A surface O atom (bonded to 3 Al; 3.2 Å below the adsorbate-free surface's top heavy atom) beside reacted EtOH (split into C2H5O (on Al) and H (on O)) on bare amorphous Al2O3 (coverage 0.90 per nm²) was studied in HSE06 ΔSCF on r2SCAN+rVV10 geometries (remark: one small patch, and a learned potential made the glass; other products may be lower), where its O 1s core-level binding energy (CLBE, from the surface's pre-adsorption vacuum level, aligned to one measured peak) equals 537.02 eV and its XPS chemical shift of O 1s from the substrate component equals 0.19 eV.

A C atom (in C9H17N2Zr; bonded to H, 2 C and Zr; one of 5 alike) of reacted ZrCp(NMe2)3 (split into C9H17FN2Zr (with F from the slab, with no bond to the surface) and C2H6N (on Si)) on α-cristobalite SiO2(101) slab with a surface F density of 4.9 atoms/nm² (0.61 nm⁻² coverage) was studied in PBEsol ΔSCF on r2SCAN+rVV10 geometries (remark: not checked against measurements; other products may be lower), where its C 1s CLS vs. gaseous ZrCp(NMe2)3 (C bonded to H, 2 C and Zr) equals 0.40 eV.

gaseous Mo(MeCp)2 (name: bis(methylcyclopentadienyl)molybdenum) was studied in G0W0@ωB97X-D3(BJ)//ωB97X-D3(BJ) (remark: not checked against measurements), where its EB of occupied level 7 (numbered from the HOMO, degenerate levels grouped) equals 9.3 eV, its EB of occupied level 8 (numbered from the HOMO, degenerate levels grouped) equals 9.5 eV, its EB of occupied level 9 (numbered from the HOMO, degenerate levels grouped) equals 9.7 eV, its EB of occupied level 10 (numbered from the HOMO, degenerate levels grouped) equals 11.9 eV, its EB of occupied level 11 (numbered from the HOMO, degenerate levels grouped) equals 12.3 eV and its EB of occupied level 12 (numbered from the HOMO, degenerate levels grouped) equals 12.6 eV.

the reaction MoO2(acac)2* → MoO2(acac)* + acac* on Mo(110) precovered with 9.1 NH per nm² (1.75 nm² cell, acac: acetylacetonate) was studied in optB88-vdW//rev-vdW-DF2 (remark: the same calculation in rev-vdW-DF2 missed its lab check on clean surfaces' barriers; the layer rearranges into a higher form than its reference, and a lower one may exist; the layer has a lower arrangement that the search missed; the barrier may be too high, as the path starts above the reactants' lowest state; only an estimate, as no saddle converged), where its barrier height from the adsorbed reactant to the transition state equals 2.34 eV.

Ir(acac)(CO)2_ad → Ir(CH3C(O)CC(CH3)O)(CO)2_ad + H_ad on iridium (211) bearing 4.4 preadsorbed Al per nm² (1.82 nm² cell, acac: acetylacetonate) was studied in harmonic transition-state theory on optB88-vdW//rev-vdW-DF2 (remark: the same calculation in rev-vdW-DF2 missed its lab check on clean surfaces' barriers; only an estimate, as no saddle converged; may be too fast, as any rise to the separated fragments isn't counted), where its log10 of the reaction probability per gas-surface collision at 300 °C equals 0.0.

P-4m2 Si3Ge with 7.5×10²⁰ O atoms/cm³ occupying 6.25% of the Ge positions (ordered alloy, periodic array of neutral dopants, at the undoped r2SCAN lattice, site symmetry mm2, no spin-orbit coupling) was studied in r2SCAN (remark: not checked against measurements), where its conduction band velocity renormalization v/v_undoped at the nominal Fermi level for one electron per dopant (corrected for Brillouin-zone folding) equals 0.88, its Bloch character of the unfolded conduction band at the filling level for one electron per dopant atom equals 80 %, its proportion of conduction-band wavefunction weight on O sites at EF assuming one electron per dopant equals 1.7 % and its percentage contribution of the replaced atom to the undoped conduction band, at the level it would fill to if each dopant gave one electron equals 1.7 %.

The bound P–vacancy pair, with the vacancy on the N site, in TaN (P-62m, hexagonal) (P neighboring 5 Ta and 2 N, vacancy creation included, reference states: P2(g) for added P, elemental nitrogen for removed N) was studied in r2SCAN+rVV10 on rescaled r2SCAN geometries (remark: not checked against measurements), where its E_sol (no ZPE) equals 3.41 eV and its heat of solution with the ZPE correction calculated in r2SCAN equals 3.48 eV.

interstitial Ga in amorphous Ta2O5 (charge state +3, EF at midgap, averaged over the lowest-energy site of each cell) was studied in HSE06 on r2SCAN geometries (remark: not checked against measurements; a learned potential made the glass), where its solution energy relative to a free Ga atom equals -5.67 eV.

The W interstitial in zinc blende GaAs (charge +3, spin 3/2, about Td symmetry, nucleus: Ga with 4 As at 2.43 to 2.51 Å, 4.73 Å from the atom with the most spin, mean of 12 alike) was studied in r2SCAN on HSE06 geometries (remark: the isotropic part lacks core polarization; in a test radical the isotropic part was over 25% off the all-electron value), where its gallium-69 contact hyperfine constant equals 3.65 MHz and its dipolar hyperfine coupling T(⁶⁹Ga) (A∥ = A_iso + 2T) equals 0.50 MHz.

rhombohedral InGaZnO4 (R3m) with P substituting for 11.1% of the Zn (1.4×10²¹ dopants per cm³) (ordered uncharged dopants of point symmetry m, crystal with separate gallium and zinc layers, r2SCAN-optimized lattice of the undoped material, spin-orbit effects ignored) was studied in HSE06 on r2SCAN geometries (remark: not checked against measurements; the host is distorted throughout the cell; another form is close in energy, and other methods may prefer it), where its EC(doped) − EC(undoped) with the host cores aligned equals 0.107 eV, its spectral weight retained by the conduction band edge equals 74 % and its P contribution to the conduction band minimum equals 7.8 %.

Within optB86b-vdW on r2SCAN geometries, a Ge dopant on a Ti site in TiC (Fm-3m, cubic) (chemical-potential range limited by precipitation of the pure elements or by vacancies forming spontaneously, without other compounds as competing phases) (remark: not checked against measurements) is found to have a Ge impurity formation energy in the Ti-rich limit, referenced to bulk Ge of 5.04 eV and a Ge impurity formation energy in the C-rich limit, referenced to bulk Ge of 4.17 eV.

Within PBEsol on r2SCAN geometries, a Na dopant on a Mo site in MoN (Pnma, orthorhombic) (remark: not checked against measurements; the perfect host can distort, which makes this less sure) is found to have a heat of solution of sodium (references: bulk Na and bulk Mo) of 1.02 eV.

Vacancy-mediated migration of Mn in MoSi2 (I4/mmm, tetragonal) (substituting for Mo, as a complex with a vacant Mo site) was studied in PBEsol on r2SCAN geometries, where its local magnetic moment on Mn in the transition state equals 0 Bohr magnetons.

Within r2SCAN on HSE06 geometries, Mo on Al's site in wurtzite AlN (P63mc) (charge +2, spin 1/2, about Cs symmetry, nucleus: Al with 4 N at 1.87 to 1.96 Å, 3.2 Å from the atom with the most spin, mean of 2 alike) is found to have a quadrupole coupling constant CQ(²⁷Al) of 6.70 MHz and a net unpaired spin inside the atomic Voronoi polyhedron of 0.009 electrons.

A Ga atom (bonded to 4 O; 2.22 Å from the defect) at interstitial H (charge -1; as a hydroxyl; nearest metals Ga at 2.2 Å, Ga at 2.4 Å, In at 2.7 Å, In at 3.0 Å and Ga at 3.2 Å) in a-InGaO (In:Ga = 1:5) was studied in HSE06 on r2SCAN geometries (remark: such values missed their lab check; a learned potential made the glass; metals trap two of the electrons, and in HSE06 such forms are almost never as stable as charge +1; includes a lasting rearrangement of the glass), where its ⁷¹Ga QCC (C_Q) equals -13.0 MHz.

Within r2SCAN+rVV10, NO on Si0.5Ge0.5(100)-(2×1):Cl, one Cl on every dimer atom (molecular adsorbate, areal density 0.82 nm⁻²) (remark: the gap nearly closes, so it's sensitive to the cell and method; one random arrangement of the alloy; at best metastable, as a reacted form is lower in r2SCAN+rVV10) is found to have a smallest interatomic distance between non-bonded adsorbate N and surface Cl atoms of 3.10 Å and a largest Δr(N–O) upon adsorption of -0.002 Å.